Computed values

pristine NiAl(110), ordered monolayer of the alkyne C10H18 (R-C≡CH → RCC* + ½ H2, R = octyl), 3.46 × 10¹⁴ molecules/cm², 2 per cell by BEEF-vdW on rev-vdW-DF2 geometries (remark: not checked against measurements) → SAM formation energy per molecule vs the unfunctionalized surface and gas-phase precursor (negative if exothermic) -1.09 eV, bare-surface work function Φ$_0$ 4.89 eV
clean Al(111) single-crystal surface, ordered monolayer of the phosphonic acid C8H19O3P (R-PO(OH)2 → RPO3* + H2, R = octyl), 4.15 × 10¹⁴ molecules/cm², 2 per cell by BEEF-vdW on rev-vdW-DF2 geometries (remark: not checked against measurements; a thicker slab binds a little more weakly) → SAM formation energy per molecule vs the unfunctionalized surface and gas-phase precursor (negative if exothermic) -3.50 eV
pristine TiN(100), ordered monolayer of the sulfonic acid C10H5F17O3S (R-SO3H → RSO3* + ½ H2, R = 1H,1H,2H,2H-perfluorodecyl), 2.8 × 10¹⁴ molecules/cm², 1 per cell by BEEF-vdW on rev-vdW-DF2 geometries (remark: not checked against measurements) → SAM formation energy per molecule vs the unfunctionalized surface and gas-phase precursor (negative if exothermic) -3.39 eV, bare-surface work function Φ$_0$ 3.15 eV
pristine RuAl(110), ordered monolayer of the phosphonic acid C6H7O3P (R-PO(OH)2 → RPO3* + H2, R = phenyl), 3.99 × 10¹⁴ molecules/cm², 2 per cell by rev-vdW-DF2 (remark: not checked against measurements; r2SCAN+rVV10's magnetism here may be an artefact) → SAM formation energy per molecule vs the unfunctionalized surface and gas-phase precursor (negative if exothermic) -2.24 eV, area-normalized reaction energy with respect to the uncoated substrate and the vapor (negative values favorable) -8.9 eV/nm², bare-surface work function Φ$_0$ 4.94 eV
bare monoclinic ZrO2(-111), ordered monolayer of the phosphonic acid C12H24F3O3P (R-PO(OH)2 → RPO3H* + H*, R = 12,12,12-trifluorododecyl, H* on a surface anion), 4.51 molecules per nm², 2 per cell by rev-vdW-DF2 (remark: not checked against measurements; a proton has passed between the heads, so the equation gives their average form) → SAM formation energy per molecule vs the unfunctionalized surface and gas-phase precursor (negative if exothermic) -3.32 eV, area-normalized reaction energy with respect to the uncoated substrate and the vapor (negative values favorable) -15.0 eV/nm²
clean Rh(111) single-crystal surface, ordered monolayer of the carboxylic acid C9H18O2 (R-COOH → RCOO* + ½ H2, R = octyl), 4.02 × 10¹⁴ molecules/cm², 1 per cell by rev-vdW-DF2 (remark: not checked against measurements) → SAM formation energy per molecule vs the unfunctionalized surface and gas-phase precursor (negative if exothermic) -1.45 eV, area-normalized reaction energy with respect to the uncoated substrate and the vapor (negative values favorable) -5.8 eV/nm², bare-surface work function Φ$_0$ 5.46 eV
clean Cu(100) single-crystal surface, ordered monolayer of the amine C10H6F17N (R-NH2 → RNH2*, R = 1H,1H,2H,2H-perfluorodecyl), 2.63 × 10¹⁴ molecules/cm², 1 per cell by rev-vdW-DF2 (remark: not checked against measurements) → SAM formation energy per molecule vs the unfunctionalized surface and gas-phase precursor (negative if exothermic) -1.48 eV, area-normalized reaction energy with respect to the uncoated substrate and the vapor (negative values favorable) -3.9 eV/nm², bare-surface work function Φ$_0$ 4.81 eV
bare tetragonal SrTiO3(001), TiO2-ended, ordered monolayer of the thiol C18H38S (R-SH → RS* + H*, R = octadecyl, H* on a surface anion), 4.95 × 10¹⁴ molecules/cm², 3 per cell by rev-vdW-DF2 (remark: not checked against measurements; protons moved, so the layer isn't quite the equation's product) → SAM formation energy per molecule vs the unfunctionalized surface and gas-phase precursor (negative if exothermic) -2.54 eV, area-normalized reaction energy with respect to the uncoated substrate and the vapor (negative values favorable) -12.6 eV/nm²